GGA-PBE run on Ga3As2Sb (I-4m2, #119), (100) surface plane, 4.2 Å slab finished: average nearest-neighbour interatomic distance = 2.480 Å, z_max − z_min of the slab's atomic positions = 3.422 Å, shortest interatomic distance = 2.435 Å